Q: What does GGA-PBEsol give for Cr2Au3Cu (P4/mmm) (using the Cr2Co3Cu cell parameters)?
A: The average nearest-neighbor distance ⟨d_NN⟩ is 2.446 Å and the mean bond length between the Au site and its 12 nearest neighbours is 2.460 Å.

Task: estimate the GGA-PBEsol result for Cr3Ru (Pm-3n) (using the Cr3Co cell parameters).
Answer: average nearest-neighbor distance ⟨d_NN⟩ 2.283 Å and mean bond length between the Ru site and its 12 nearest neighbours 2.480 Å

Q: What does GGA-PBEsol give for CoAu7 (I4/mmm) (using the CoPd7 cell parameters)?
A: The average nearest-neighbor distance ⟨d_NN⟩ is 2.673 Å and the mean bond length between the Au site and its 12 nearest neighbours is 2.719 Å.

Task: estimate the HSE06 result for MgIn2SiN4 (I-42m) (+2.4% biaxial strain parallel to (001), zero out-of-plane strain).
Answer: average nearest-neighbor distance ⟨d_NN⟩ 1.929 Å, shortest Si nearest-neighbour distance 1.781 Å and largest Si–ligand distance in the first coordination shell 1.781 Å

Q: What does GGA-PBEsol give for CsKPdSi2 (P3m1) (on the lattice of CsRbPdSi2)?
A: The average nearest-neighbor distance ⟨d_NN⟩ is 2.718 Å and the mean bond length between the K site and its 6 nearest neighbours is 3.619 Å.

Task: estimate the r²SCAN result for In2BiSe (R-3m) (using the In2BiTe cell parameters).
Answer: average nearest-neighbor distance ⟨d_NN⟩ 3.097 Å and mean bond length between the Se site and its 6 nearest neighbours 3.072 Å

Task: estimate the r²SCAN result for Hf5Ti3Ta6 (Pm) (on the lattice of Hf5Ti3Mo6).
Answer: average nearest-neighbor distance ⟨d_NN⟩ 2.772 Å and mean bond length between the Ta site and its 14 nearest neighbours 3.047 Å

Q: What does r²SCAN give for ScVIr6 (P4/mmm) (under +2.25% shear between [100] and [001])?
A: The average nearest-neighbor distance ⟨d_NN⟩ is 2.671 Å, the shortest Sc nearest-neighbour distance is 2.747 Å and the largest Sc–ligand distance in the first coordination shell is 2.811 Å.

Q: What does GGA-PBEsol give for Mn3Ni (P-4m2) (using the Mn3Rh cell parameters)?
A: The average nearest-neighbor distance ⟨d_NN⟩ is 2.502 Å and the mean bond length between the Ni site and its 12 nearest neighbours is 2.556 Å.

Task: estimate the r²SCAN result for BaSrZr2As4O16 (C2/m) (+2.4% shear strain between [010] and [001]).
Answer: average nearest-neighbor distance ⟨d_NN⟩ 1.800 Å, shortest Sr nearest-neighbour distance 2.648 Å and largest Sr–ligand distance in the first coordination shell 2.678 Å

Task: estimate the r²SCAN result for Pt2CuAl4 (C2/m) (using the Ni2CuAl4 cell parameters).
Answer: average nearest-neighbor distance ⟨d_NN⟩ 2.416 Å and mean bond length between the Pt site and its 11 nearest neighbours 2.629 Å

Q: What does HSE06 give for chalcopyrite CuAlS2 (I-42d) (+6.75% shear strain between [100] and [001])?
A: The average nearest-neighbor distance ⟨d_NN⟩ is 2.269 Å, the shortest S nearest-neighbour distance is 2.244 Å and the largest S–ligand distance in the first coordination shell is 2.337 Å.

Q: What does r2SCAN+rVV10 give for CrTlOCl4 (C2) (using the MoTlOCl4 cell parameters)?
A: The average nearest-neighbor distance ⟨d_NN⟩ is 2.202 Å and the average distance from the Cr site to its first coordination shell is 1.581 Å.

Task: estimate the GGA-PBEsol result for La4Co4AlGa (C2) (using the La4Ru4AlGa cell parameters).
Answer: average nearest-neighbor distance ⟨d_NN⟩ 2.654 Å and average distance from the Co site to its first coordination shell 2.813 Å

Q: What does r²SCAN give for Ti2InN MAX phase (+1.6% biaxial strain parallel to (10-10), zero out-of-plane strain)?
A: The average nearest-neighbor distance ⟨d_NN⟩ is 2.333 Å, the shortest Ti nearest-neighbour distance is 2.103 Å and the largest Ti–ligand distance in the first coordination shell is 2.118 Å.

Q: What does r²SCAN give for Mg2GeS4 (P-3m1) (using the Mg2SiS4 cell parameters)?
A: The average nearest-neighbor distance ⟨d_NN⟩ is 2.302 Å and the mean bond length between the Ge site and its 4 nearest neighbours is 2.217 Å.

Task: estimate the HSE06 result for Ca2Ag2ZrSe4S (Cm) (using the Sr2Ag2ZrSe4S cell parameters).
Answer: average nearest-neighbor distance ⟨d_NN⟩ 2.733 Å and mean bond length between the Ca site and its 7 nearest neighbours 3.149 Å

Q: What does GGA-PBEsol give for Co3Mo (P63/mmc) (on the lattice of Co3Ni)?
A: The average nearest-neighbor distance ⟨d_NN⟩ is 2.396 Å and the mean bond length between the Mo site and its 12 nearest neighbours is 2.458 Å.

Q: What does r²SCAN give for Mn6B2Si (Immm) (-2.4% biaxial strain parallel to (100), zero out-of-plane strain)?
A: The average nearest-neighbor distance ⟨d_NN⟩ is 2.029 Å, the shortest Mn nearest-neighbour distance is 2.001 Å and the largest Mn–ligand distance in the first coordination shell is 2.644 Å.

Q: What does GGA-PBEsol give for BaMn2F6 (P-31m) (spins 120° spiral)?
A: The average nearest-neighbor distance ⟨d_NN⟩ is 2.164 Å.

Q: What does r²SCAN give for Nb3VO8 (Pmmm) (uniaxial strain ∥ [100]: -2.4%, transverse dimensions constant)?
A: The average nearest-neighbor distance ⟨d_NN⟩ is 1.985 Å, the shortest Nb nearest-neighbour distance is 1.971 Å and the largest Nb–ligand distance in the first coordination shell is 2.053 Å.

Task: estimate the r²SCAN result for Zr3TaNb8 (R3m) (+1% biaxial strain parallel to (10-10), zero out-of-plane strain).
Answer: average nearest-neighbor distance ⟨d_NN⟩ 2.901 Å, shortest Zr nearest-neighbour distance 3.182 Å and largest Zr–ligand distance in the first coordination shell 3.457 Å

Q: What does r²SCAN give for LaAuPb (P63mc) (under +2.25% shear between [1-100] and [0001])?
A: The average nearest-neighbor distance ⟨d_NN⟩ is 2.985 Å, the shortest Au nearest-neighbour distance is 2.899 Å and the largest Au–ligand distance in the first coordination shell is 3.215 Å.

Q: What does GGA-PBEsol give for NaCa2Ga4 (Immm) (on the lattice of SrCa2Ga4)?
A: The average nearest-neighbor distance ⟨d_NN⟩ is 2.800 Å and the mean bond length between the Na site and its 12 nearest neighbours is 3.376 Å.